According to ωB97M-V/SMD//B3LYP-D4, the aqueous oxidation of the Si-Si bond of SiH2-SiH2 in the ring SiH2(SiH2)4 (a cluster model of amorphous silicon) by H2O2 (3 extra explicit H2O, [etchant] = 1 M, multistep oxidation pathway) (remark: this method missed its lab check; the change with temperature is unreliable) has a Gibbs energy barrier at 80 °C (largest rise from the reactants or any minimum reached first) of 142.5 kJ/mol and a log10 of the Eyring rate per bond in s⁻¹ (80 °C, 1 mol/L of etchant) of -8.2.